Computed values

Calculations on an O vacancy holding one H (charge 0; as H on metal; the missing O was bonded to 1 Ga and 3 Zn; nearest metals Ga at 1.8 Å, Zn at 1.9 Å, Zn at 2.4 Å, Zn at 2.7 Å and Ga at 2.9 Å) in amorphous oxide with a metal composition of In:Ga:Zn = 1:3:6 with HSE06 hybrid DFT (remark: not checked against measurements; a learned potential made the glass; it may ionize in a larger cell) yield an E(q) − [E(q+1) + E(q−1)]/2 (positive means charge state q is never stable) of 1.41 eV.
With HSE06 hybrid DFT, we obtain for an O vacancy holding one H (charge 0; as H on metal; the missing O was bonded to 1 In and 2 Ga; nearest metals Ga at 1.7 Å, Ga at 1.9 Å, In at 2.4 Å, Ga at 3.4 Å and Zn at 3.5 Å) in amorphous oxide with a metal composition of In:Ga:Zn = 1:4:1 (remark: not checked against measurements; a learned potential made the glass; it may ionize in a larger cell) an E(q) − [E(q+1) + E(q−1)]/2 (positive means charge state q is never stable) of 1.15 eV.
Calculations on interstitial H (charge 0; as H on metal; nearest metals Zn at 1.8 Å, Zn at 1.8 Å, In at 2.1 Å, Zn at 2.9 Å and In at 3.5 Å) in amorphous oxide with a metal composition of In:Ga:Zn = 5:1:6 with HSE06 hybrid DFT (remark: not checked against measurements; a learned potential made the glass; the structure isn't a minimum in HSE06) yield an E(q) − ½[E(q−1) + E(q+1)], positive when this form is never stable, hydride only at -1 of 2.21 eV.
With HSE06 hybrid DFT, we obtain for an O vacancy holding one H (charge 0; as H on metal; the missing O was bonded to 1 In and 2 Ga; nearest metals Ga at 1.8 Å, Ga at 1.9 Å, In at 2.5 Å, In at 3.3 Å and Ga at 3.4 Å) in amorphous InGaO_x (In/Ga = 1/2) (remark: not checked against measurements; a learned potential made the glass) an E(q) − [E(q+1) + E(q−1)]/2 (positive means charge state q is never stable) of 1.07 eV.
Calculations on an O vacancy holding one H (charge 0; as H on metal; the missing O was bonded to 2 Ga and 2 Zn; nearest metals Ga at 1.7 Å, Zn at 2.5 Å, Ga at 2.9 Å, In at 3.3 Å and Zn at 3.5 Å) in a-InGaZnO₄ (low density, 5.24 g/cc) with HSE06 hybrid DFT (remark: not checked against measurements; a learned potential made the glass) yield an E(q) − [E(q+1) + E(q−1)]/2 (positive means charge state q is never stable) of 0.51 eV.